First-principles data

Within r2SCAN+U, Tl2CrF5 in P4/mmm is found to have a number of 2p electrons per fluorine atom in filled states of 5.6 and an occupied F 2p band center relative to the valence band maximum of -3.73 eV. Within r2SCAN, tetragonal MgZrPt2Sb2 in I-42d, tetragonal is found to have a number of 5p electrons per antimony atom in filled states of 3.8 and an occupied Sb 5p band center relative to the valence band maximum of -3.97 eV. Within r2SCAN, monoclinic Ba8IrAg2Au in P2/m, monoclinic is found to have a number of 5d electrons per gold atom in filled states of 9.8 and a normalized first moment of the occupied Au 5d projected density of states about E_F of -4.88 eV. Within r2SCAN+rVV10, monoclinic RbLiLaBr5 in C2/c, monoclinic is found to have a number of 4p electrons per rubidium atom in filled states of 6.0, an occupied Rb 4p band center relative to the valence band maximum of -8.77 eV, a number of 5d electrons per lanthanum atom in filled states of 1.6, a number of 4f electrons per lanthanum atom in filled states of 0.2, an occupied La 4f band center relative to the valence band maximum of -0.59 eV and a number of 4p electrons per bromine atom in filled states of 5.5. Within r2SCAN, cubic Tb4IrIn in F-43m, cubic is found to have a number of 5d electrons per terbium atom in filled states of 2.1, a normalized first moment of the occupied Tb 5d projected density of states about E_F of -1.73 eV, a number of 5d electrons per iridium atom in filled states of 8.1, a normalized first moment of the occupied Ir 5d projected density of states about E_F of -2.80 eV, a number of 5s electrons per indium atom in filled states of 1.1 and a normalized first moment of the occupied In 5s projected density of states about E_F of -5.75 eV. Within r2SCAN+rVV10, monoclinic C3H10Cl2N2 in P21/c, monoclinic is found to have a number of 3p electrons per chlorine atom in filled states of 5.4 and an occupied Cl 3p band center relative to the valence band maximum of -1.36 eV. tetragonal MgRh2Bi in I4/mmm, tetragonal was studied in r2SCAN, where its number of 4d electrons per rhodium atom in filled states equals 8.6, its normalized first moment of the occupied Rh 4d projected density of states about E_F equals -2.50 eV, its number of 6s electrons per bismuth atom in filled states equals 1.7, its normalized first moment of the occupied Bi 6s projected density of states about E_F equals -12.13 eV, its number of 6p electrons per bismuth atom in filled states equals 3.4 and its normalized first moment of the occupied Bi 6p projected density of states about E_F equals -4.75 eV. Within r2SCAN, Li2Pr2Ge3 in Cmcm is found to have a number of 5d electrons per praseodymium atom in filled states of 2.2, a normalized first moment of the occupied Pr 5d projected density of states about E_F of -2.20 eV, a number of 4s electrons per germanium atom in filled states of 1.4, a normalized first moment of the occupied Ge 4s projected density of states about E_F of -8.45 eV, a number of 4p electrons per germanium atom in filled states of 3.1 and a normalized first moment of the occupied Ge 4p projected density of states about E_F of -2.32 eV. tetragonal Sr2Cu3ZnSn4 in P-4m2, tetragonal was studied in r2SCAN, where its number of 5p electrons per tin atom in filled states equals 3.5 and its normalized first moment of the occupied Sn 5p projected density of states about E_F equals -2.63 eV. Within r2SCAN+rVV10, AgIn2Te4 in I-4 is found to have a number of 4d electrons per silver atom in filled states of 9.8, a normalized first moment of the occupied Ag 4d projected density of states about E_F of -3.86 eV, a number of 5s electrons per indium atom in filled states of 1.1, a normalized first moment of the occupied In 5s projected density of states about E_F of -5.75 eV, a number of 5p electrons per indium atom in filled states of 1.8 and a number of 5s electrons per tellurium atom in filled states of 1.8. monoclinic ZrSn(PO4)2 in C2/m, monoclinic was studied in r2SCAN, where its number of 4d electrons per zirconium atom in filled states equals 1.7, its occupied Zr 4d band center relative to the valence band maximum equals -4.76 eV, its number of 5s electrons per tin atom in filled states equals 1.9, its occupied Sn 5s band center relative to the valence band maximum equals -3.36 eV, its number of 5p electrons per tin atom in filled states equals 0.8 and its occupied Sn 5p band center relative to the valence band maximum equals -4.04 eV. orthorhombic YNiGa in Pnma, orthorhombic was studied in r2SCAN, where its number of 4p electrons per gallium atom in filled states equals 2.5 and its normalized first moment of the occupied Ga 4p projected density of states about E_F equals -2.34 eV.